DFT results

According to DFT-LDA, a (10-10)-oriented HfIrGe surface (space group #186) (11.0 Å thick film) (remark: doubtful: the cells may differ in a second way, such as a distortion that only some of them made, so their differences needn't come from the stated change) has a mean density of states in a window of roughly ±0.2 eV centred on E_F of 0.650 states/eV per atom.